compound & symmetry & functional & result \\
\hline
BaMg2MnTe4 & Cmcm & r2SCAN+rVV10 & hole mass (along c) 0.41 m_e; hole mass (along a) 2.0 m_e; hole mass (along b) 3.3 m_e \\
MnPt5 & Cmmm & r2SCAN & unscreened plasma energy of free electrons 5.43 eV; least unscreened plasma energy over polarisations 4.63 eV; plasmonic quality −ε1/ε2 at 633 nm 0.43; sunlight absorbed by an opaque piece 29 %; daylight through a 10 nm film 17 %; width of hyperbolic range 0.00 eV \\
Y$_4$NiIr$_2$ & No. 166 & r2SCAN & field gradient Vzz (Ni) -0.14 ×10²¹ V/m²; field gradient's asymmetry (Ni) 0.00; quadrupole coupling size (Ni) 0.546 MHz; highest NQR line (Ni) 0.273 MHz \\
YAu3Ga2 & C2/m & r2SCAN & mean Bader charge (Y) 1.80 e; mean Bader charge (Au) -0.80 e; mean Bader charge (Ga) 0.30 e \\